Calculated properties

1. Cu (111), bare, reaction Hhfac → C5HF6O2* + H* (by C-H scission; Hhfac = hexafluoroacetylacetone (enol)), 0.88 nm² cell, gas at 10 Pa: transition-state theory on r²SCAN+rVV10 (remark: this method missed its lab check on sticking probabilities; assumes that the H is carried off; with estimated vibrations) lg(r_net / s⁻¹) per site, competing pathways excluded, T = 150 °C -7.9, lg(r_net / s⁻¹) per site, competing pathways excluded, T = 250 °C -6.4, lg(r_net / s⁻¹) per site, competing pathways excluded, T = 350 °C -5.4, lg(r_net / s⁻¹) per site, competing pathways excluded, T = 450 °C -4.6
2. a-Si3N4 surface bearing 4.3 NH2 groups and 4.3 NH groups per nm², reaction N-H* + Si(nPr)(OMe)3 → N-Si(nPr)(OMe)2* + MeOH (Si(nPr)(OMe)3 = trimethoxy(propyl)silane), 1.16 nm² cell: rev-vdW-DF2//r²SCAN+rVV10 (remark: r2SCAN+rVV10 missed its lab check on barriers; its edge-sharing tetrahedra may be unusually reactive; one patch of a glass that a learned potential made; the slab has a lower form) reaction barrier from the adsorbed state 1.28 eV, transition-state energy referenced to the reactants at infinite separation 0.47 eV
3. dissociation of adsorbed CH2CHCH into adsorbed CHCHCH and H on Co(0001): harmonic transition-state theory on rev-vdW-DF2 (remark: this method missed its lab check on barriers) log10 k_f(200 °C) in s⁻¹ 10.0, log10 k_f(300 °C) in s⁻¹ 10.6, log10 k_f(400 °C) in s⁻¹ 11.0, lg(k_rev/s⁻¹) at 300 °C, site-normalised, unit coverages 8.9
4. Al(111) surface carrying 3.6 adsorbed iodine atoms per nm², with no termination before adsorption, reaction 1/2 I2(g) → I(surface), 0.83 nm² cell: rev-vdW-DF2//r²SCAN+rVV10 (remark: r2SCAN+rVV10 missed its lab check) average ΔE of reaction over the coverage range from zero to the present coverage -1.40 eV, mean reaction energy between 1.2 nm⁻² and this coverage -1.41 eV